Simulation summary

formula & symmetry & case & method & result \\
\hline
RhMnSe4 & P2/m & sheet, 2 layers & LDA & electron work function 5.63 eV \\
CdZn₅Se₄S₂ & P31m & - & GGA-PBEsol & reciprocal of the direction-averaged inverse hole effective mass 0.280 mₑ; Hill shear modulus 26.56 GPa; polycrystalline Young's modulus (Hill) 70.24 GPa; single-crystal elastic constant C11 102.4 GPa; single-crystal elastic constant C12 51.09 GPa; single-crystal elastic constant C13 40.54 GPa \\